When the point defect As_S (site 5 of 5) in ordered Mg₀.₃₇₅Zn₀.₆₂₅S₀.₆₂₅Te₀.₃₇₅ in P3m1, trigonal (1 in every 15 substituted) is calculated with DFT-r2SCAN, the lattice constant a is 4.067 Å, the lattice constant c is 27.08 Å, the mean distance from the doped site to its 4 nearest neighbours is 2.410 Å and the change in volume per atom is 0.404 %.
We ran HSE12s on NaCl-type plutonium monophosphide and found that its computed band gap is 0.0 eV. As measured, it has a band gap of 0 eV (a metal, no gap).
We ran DD-r2SCANH on ordered AlP₀.₂₅As₀.₂₅Sb₀.₅ in Amm2, orthorhombic and found that its computed widest gap near the Fermi level is 1.486 eV and its computed gap between filled and empty levels is 1.486 eV.
When HfAgAu₃ in Amm2, orthorhombic is calculated with DFT-r2SCAN, the formation energy is -0.3 eV per atom.
We ran DFT-r2SCAN on the neutral point defect Cr_P (6-fold site) in MgCr₆P₄ in P-6m2, hexagonal (33-atom supercell) (remark: doubtful) and found that its density of states within about 0.4 eV of the Fermi level is 0.741 states/eV per atom, its spin polarisation near the Fermi level is 6.91 %, its net spin moment of the cell is 21.56 μB and its largest spin moment on one atom is 2.000 μB.
We ran DFT-PBEsol on Pb₄SnSe₂Te₃ in Cm, monoclinic and found that its elastic Debye temperature is 197.0 K.
When Hf₂Mn₃Fe in R-3m, rhombohedral is calculated with DFT-HSE06, the density of states within about 0.4 eV of the Fermi level is 0.484 states/eV per atom, the spin polarisation near the Fermi level is -29.63 % and the largest spin moment on one atom is 3.304 μB.
When ZrTi2V6Mn3 in Immm is calculated with DFT-r2SCAN, the volume is 14 Å³ per atom.